Simulation summary

formula, symmetry, method, R(450 nm) [%], R(550 nm) [%], R(633 nm) [%], R(650 nm) [%]
ordered LaGa1.5Al2.5, Ibam, DFT (r2SCAN), 60, 60, 61, 61
YNi2P2, I4/mmm, DFT (r2SCAN), 44, 44, 46, 47
BaRh, R-3m, r2SCAN+rVV10, 47, 42, 41, 42
LaCu4Al6, P-6m2, DFT (r2SCAN), 61, 66, 67, 67